Calculated properties

DFT-PBEsol run on chalcopyrite CdSnP₂ (#122) finished: ΔE_f = -0.1 eV per atom; vs lab value: formation enthalpy = -89.8 kJ/mol
DFT (LDA) run on Ge₂Si₂C (#160) finished: ΔE_f = 0.4 eV per atom
hybrid DFT (HSE06) run on HfPtNiZn (F-43m) finished: ΔE_f = -0.7 eV per atom
DFT (r2SCAN) run on IrCo₃GeSi₃ (#146) finished: ΔE_f = -0.4 eV per atom
PET-OMAD-S (machine-learned potential) run on ordered YIn₀.₅Al₀.₅N₂ (#156) finished: ΔE_f = -1.0 eV per atom
LAK run on Pd₃Ir₃GeSi₂ (#174) finished: ΔE_f = -0.4 eV per atom
PET-OMAD-S (machine-learned potential) run on Ta₂CuCS₂ (#156) finished: ΔE_f = -0.8 eV per atom
LDA+SOC run on WZnAl2 (I-4m2) finished: ΔE_f = -0.1 eV per atom
hybrid DFT (HSE06) run on CaCd₃ (#221) (remark: doubtful: it includes the strain energy of another functional's geometry) finished: ΔE_f = -0.2 eV per atom; vs lab value: CaCd3 (phase not stated): formation enthalpy = -30 kcal/mol, or -0.325 eV/atom (298 K)
DFT (LDA) run on Hg2Ge2P3As (C2) finished: ΔE_f = 0.0 eV per atom
RPA@r2SCAN run on ScCuAl₂ (#123) finished: ΔE_f = -0.3 eV per atom
DFT-PBEsol run on ordered Bi₂S₀.₅Se₂.₅ (#12) finished: ΔE_f = -0.3 eV per atom
MS-B86bl run on NbRe₄ (#139) finished: ΔE_f = 0.1 eV per atom
MACE-MPA-0 (machine-learned potential) run on Li6NI3 (P-3m1) finished: ΔE_f = -0.9 eV per atom
revTPSS run on KAuO₂ (#63) (remark: doubtful: it includes the strain energy of another functional's geometry) finished: ΔE_f = -0.8 eV per atom
DFT (LDA) run on Hg₃Zn₄S₇ (#119) finished: ΔE_f = -0.6 eV per atom